{"compound": "Si (silicon)", "system": "substitutional Au atom neighboring a F interstitial, charge 0, spin 1, about Cs symmetry, nucleus: Si with 4 Si at 2.36 Å, 3.72 Å from the atom with the most spin, mean of 2 alike", "method": "r2SCAN on HSE06 geometries", "remark": "the ground state is unsure", "spin density integrated over the atom's Voronoi cell [electrons]": 0.022}